DFT results

GGA-PBEsol predicts that AlCo₆Ir₂Ta₃ (#8) (P = 6 GPa) has a density of states within about 0.4 eV of the Fermi level of 1.087 states/eV per atom.